Simulation summary

1. triclinic La2W2O9, tellurium-for-tungsten substitution (6-fold site), 1 in 4: HISS computed widest gap near the Fermi level 5.413 eV, computed gap between filled and empty levels 5.413 eV